Q: What does r2SCAN + SOC give for KTaO3 (Pm-3m)?
A: The r2SCAN+SOC band gap is 2.48 eV.
Experimentally, it has a band gap of 3.4 eV.

Q: What does r2SCAN + SOC give for ZnIr2S4 (Fd-3m, No. 227)?
A: The r2SCAN+SOC band gap is 1.28 eV.

Q: What does r2SCAN + SOC give for In3Ta3O6(BO3)2 (P-62m, No. 189)?
A: The r2SCAN+SOC band gap is 1.60 eV.

Task: estimate the r2SCAN + SOC result for Ca5Mo2N7 (P-1, No. 2).
Answer: r2SCAN+SOC band gap 1.48 eV